First-principles data

1. ordered Ba0.25Sr0.75S0.25Se0.75 (Pmmm): rMS-RPBEl ΔEf -2.1 eV atom⁻¹
2. orthorhombic OsB2 (Pmmn): DFT-r2SCAN electronic DOS in a window of about ±0.2 eV centered on the Fermi energy 0.183 states/eV per atom, isotropically averaged Drude plasma energy 4.664 eV, orientation-averaged ρλ product 15.52 10⁻¹⁶ Ω m²
3. Ta3Ru (P4/mmm): DFT-HSE06 electronic DOS in a window of about ±0.4 eV centered on the Fermi energy 0.363 states/eV per atom
4. BaLaPd2P2 (P-3m1), at 1.5 GPa: PET-MAD-S 1.6 (machine-learned potential) (remark: without LO-TO splitting) top zone-centre optical mode 237 1/cm